Simulation summary

formula; space group; case; theory; result
K2NiP2; Cmcm, #63; plane: (0 0 1), donors: 5, acceptors: 5, bias: 0.3, permittivity: 12.7; r2SCAN with spin-orbit coupling, on the junction's k-mesh; theoretical band gap of the junction material with spin-orbit coupling 0.77 eV
MoTeSe; P-3m1, #164; -; strained cells' levels (r2SCAN, without spin-orbit coupling); DP constant for holes 3.4 eV